When CsPbBiBr6 (P21) is calculated with HSE, the calculated smallest direct band-gap energy Eg,dir is 3.90 eV.
We ran r2SCAN+U on CrNbOF5 (P1, No. 1) and found that its calculated smallest direct band-gap energy Eg,dir is 1.10 eV.
We ran GGA-PBE on CaP (P-62m) and found that its calculated smallest direct band-gap energy Eg,dir is 1.11 eV.
We ran HSE on NaMoF6 (Fm-3m) and found that its calculated smallest direct band-gap energy Eg,dir is 2.26 eV.
We ran HSE on AuRhO2 (R-3m) and found that its calculated smallest direct band-gap energy Eg,dir is 2.55 eV.
When Sn2OF2 (C2/m) is calculated with HSE06+D3, the calculated smallest direct band-gap energy Eg,dir is 3.35 eV, the density is 5.35 g/cm³ and the formation energy ΔEcp relative to the most competing phases is 22 meV per atom. Experiment gives it a density of 5.11 g/cm³ (single crystal, measured density).
When cubic perovskite CsCaCl3 (Pm-3m, No. 221) is calculated with r2SCAN0, the calculated smallest direct band-gap energy Eg,dir is 8.11 eV, the density is 2.93 g/cm³ and the formation energy ΔEcp relative to the most competing phases is -16 meV per atom. In experiments on CsCaCl3 (Pm-3m), the density is 2.9 g/cm³.
When NaInO2 (R-3m, No. 166) is calculated with GGA-PBE, the calculated smallest direct band-gap energy Eg,dir is 1.99 eV. Experiment gives it a band gap of 3.9 eV (powder).